Calculated properties

r²SCAN+U+rVV10 run on (010) Si₂Te surface (space group Cmcm) finished: surface energy γ = 0.2 J m-2
r²SCAN+U run on Ru₂MgO₆ (space group P4₂/mnm) finished: incompressibility = 202 GPa
DFT-r2SCAN run on TbCuOS (space group P4/nmm) finished: atomic volume = 15 Å³/atom
DFT-r2SCAN run on Rh₂PdTe₆ (space group C2/m) finished: heat of formation = -0.4 eV atom⁻¹
RPBE run on (001) Pd₅CaGe₂ surface (space group I4/mmm) finished: DFT-RPBE adsorption energy E_ads of H = 0.07 eV
DFT-r2SCAN run on half-Heusler PdScSb, Vac_Pd[0] defect, at the Pd-rich extreme finished: formation energy E_f = 1.7 eV
DFT (LDA) run on ZrHf₃N (space group Cm) finished: net spin moment = 0.0 Bohr magnetons per atom
r²SCAN+D3 run on BiSiSe3 (space group P-31m) finished: theoretical offset of the lowest direct gap above the band gap Eg in a free-standing single layer = 0.27 eV, isolated-layer ionization energy IE (work function if metallic) = 5.98 eV, vacuum level offset ΔE_vac between the two sides of an isolated layer = 0.00 eV, theoretical Eg(monolayer) − Eg(bulk) = 0.89 eV, net magnetic moment per unit area of a freestanding monolayer = 0 μB per nm²
DFT-r2SCAN run on La₅B₂N₆ (space group C2/m) finished: equilibrium crystal shape (ECS) elongation = 1.12, Wulff shape flatness = 1.022, proportion of the equilibrium particle surface occupied by the dominant facet type = 26 %, weighted surface energy γ̄ (Wulff shape) = 1.08 J m-2, ΔEf (5 nm particle) = -1.398 eV atom⁻¹, sphericity Ψ of the equilibrium particle shape = 0.91
DFT-r2SCAN run on LaNiO2 (space group P4/mmm) finished: max. atomic moment = 0.97 μB, Js = 0.00 T, magnitude of the spin polarisation P at the Fermi energy = 0.00 %, energy advantage of parallel spin alignment over the best alternative arrangement = -76 meV per magnetic atom
DFT-r2SCAN run on Al₉Pd₂La₃ (space group Immm) finished: theoretical band gap Eg = 0.0 eV
G0W0 with spin-orbit coupling run on aluminium molybdate (Al₂Mo₃O₁₂) (space group Pbcn) finished: theoretical band gap Eg = 6.6 eV
r²SCAN+rVV10 run on Ti₃LiS₆ (space group P3̄m1) finished: atomic volume = 18 Å³/atom
r²SCAN, with faces that a learned potential relaxed and DFT didn't run on α-sodium vanadium trioxide finished: formation energy of a 5 nm nanoparticle from MLIP-relaxed slabs (no DFT relaxation) = -2.448 eV atom⁻¹
DFT-r2SCAN run on (301) Ir₈Mn surface (space group I4/mmm) finished: H adsorption energy (r2SCAN) = -0.60 eV, O adsorption energy (r2SCAN) = 0.27 eV, r2SCAN adsorption energy of H relative to that of O = -0.87 eV
DFT-r2SCAN run on YSi2 (space group I4/mmm) (remark: the magnetic order is undecided) finished: max. atomic moment = 0.24 μB, Js = 0.10 T, magnitude of the spin polarisation P at the Fermi energy = 22 %, energy advantage of parallel spin alignment over the best alternative arrangement = 3 meV per magnetic atom